DFT results

According to HSE06 on r²SCAN geometries, a Ga atom (neighbours O at 1.86, 1.89 and 1.92 Å; H at 1.54 Å; nearest metal Ga at 2.75 Å; 1.54 Å from the defect) at an O vacancy holding one H (charge -1; as H on metal; the missing O was bonded to 3 In and 1 Ga; nearest metals Ga at 1.9 Å, In at 2.6 Å, In at 2.7 Å, In at 3.1 Å and Ga at 3.2 Å) in low-density non-crystalline InGaZnO4 (mass density 5.53 g/cm³) (remark: such values missed their lab check; a learned potential made the glass; metals trap two of the electrons, and in HSE06 such forms are almost never as stable as charge +1; includes a lasting rearrangement of the glass) has a quadrupole coupling C_Q of ⁷¹Ga of -34.5 MHz and a field-gradient asymmetry η of 0.41.